Computed values

α-quartz SiO₂, Ir on the Si site, spin magnetic moments of 0 and 1 μB in charge states +1 and 0, respectively, metastable in charge state 0 by HISS (remark: such values missed their lab check) → vertical luminescence energy for conduction-band electron capture, initial defect charge +1 4.40 eV, vertical absorption energy for exciting an electron from the defect at charge 0 to the conduction band 7.40 eV, vertical emission energy for radiative hole capture at charge state 0 1.58 eV, vertical excitation energy from the VBM to the defect level, initial charge state +1 4.58 eV
step in which adsorbed CH₂C(C)O and adsorbed O react to give adsorbed CHC(C)O and adsorbed OH on Mo(111) by rev-vdW-DF2 (remark: the barrier may be too low, as DFT didn't follow the whole path) → transition-state C–H bond length for the bond being broken 1.53 Å, transition-state H–O distance for the bond being formed 1.11 Å, ν‡ (magnitude of the imaginary frequency, fixed slab) 531 cm^-1, net Bader charge of the adsorbate at the transition state -2.68 e, ZPE difference between transition state and initial state -0.15 eV
amorphous Al₂O₃ with 7.2 OH groups/nm², surface O atom (bonded to H and Al, and to Si of the adsorbate; 0.1 Å below the adsorbate-free surface's top heavy atom) beside intact adsorbed SiH3Cl, areal coverage of 0.90 per square nanometer by r2SCAN on r2SCAN+rVV10 geometries (remark: one small patch, and a learned potential made the glass; the surface is metastable, as it has a lower form; a bond of the surface opens) → Bader charge on O in the ground state -1.48 e, final-state Bader charge of O, including the core-hole charge -0.88 e
HfZrO₄ (Cmmm), As interstitial defect by DD-RSH-CAM (remark: a lower state may be missing; the carriers may be the host's own; a charge may not be stable; this method missed its lab check) → minimum stable charge q_min -5 e
reaction Ir(EtCp)(chd)* → Ir(cyclo[C(CHCH3)CHCHCHCH])(chd)* + H* on Ir(111) precovered with 1.2 (EtCp) per nm², 1.61 nm² cell, chd: 1,3-cyclohexadiene by r2SCAN+rVV10//rev-vdW-DF2 (remark: the same calculation in rev-vdW-DF2 missed its lab check on clean surfaces' barriers) → forward barrier Ea,fwd, referenced to the adsorbed reactant 0.74 eV, ETS(covered) − ETS(clean), both relative to the gas phase 0.49 eV
H2 adsorbed on hydroxylated anatase TiO2(001), with 4.7 terminal OH per nm², coverage 0.78 per nm², intact by r2SCAN+rVV10 (remark: not checked against measurements; the real surface's reconstruction is left out) → binding energy to the surface (negative if bound) -0.08 eV
gaseous WBr4 by ωB97M-V//PBE0-D3(BJ) → energy of the broken-symmetry singlet relative to the triplet 29.6 kJ/mol
the reaction CH3CHCHC* → CH2CHCHC* + H* on Si-terminated CoSi2(111) by r2SCAN+rVV10//rev-vdW-DF2 (remark: not checked against measurements) → energy change of the surface reaction, each species adsorbed on its own 0.19 eV